We ran r²SCAN on La4CoNi3O10 (P-1, #2) and found that its net magnetization is 0.28 μB/atom.

We ran LDA on VMoAlGe3 (Cm, #8) and found that its D(E) averaged from about 0.4 eV below to about 0.4 eV above E_F is 0.537 states/eV per atom.